First-principles data

crystal	space group	method	plasma frequency [eV]	rms Fermi velocity [×10⁵ m/s]	resistivity times mean free path [×10⁻¹⁶ Ω m²]	lowest plasma frequency [eV]	highest plasma frequency [eV]	resistivity times mean free path along best axis [×10⁻¹⁶ Ω m²]
Sn3Nb2Hf4C3	#15	r2SCAN	4.14	5.48	17.2	2.63	4.74	13.7